Crystal & System & Functional & VBM depth below vacuum [eV] \\
\hline
AgAuCl$_{4}$ & neutral missing chlorine atom (VCl) (1-fold site) in a sheet, 36 atoms per supercell & HISS & 8.2 \\